HfZrO4 (Pc), La on Hf's site, polar orthorhombic phase, Hf and Zr in alternate (001) planes, charge -1, atom: O with 2 Zr at 2.11 to 2.24 Å, 1 Hf at 2.15 Å and 1 La at 2.43 Å, 2.4 Å from the defect
functional: PBEsol ΔSCF on r²SCAN geometries
remark: such values missed their lab check
O 1s BE shift referenced to the same crystallographic site in the pristine host: -0.46 eV
O 1s binding energy minus its site-averaged value in the defect-free lattice: -0.23 eV

amorphous InGaO_x (In/Ga = 1/5), O atom (neighbours Ga at 1.85 Å (which has 4 O), Ga at 1.94 Å (6 O), Ga at 1.96 Å (5 O); 3.19 Å from the defect) at an O vacancy holding one H (charge +1; as H on metal; the missing O was bonded to 1 In and 3 Ga; nearest metals Ga at 2.0 Å, In at 2.3 Å, Ga at 2.4 Å, Ga at 2.9 Å and In at 3.6 Å)
functional: r²SCAN ΔSCF
remark: not checked against measurements; a learned potential made the glass; without the cell's charged background, about 0.2 eV higher per unit of positive charge
E_B(O 1s) − ⟨E_B(O 1s, defect-free film)⟩: 0.25 eV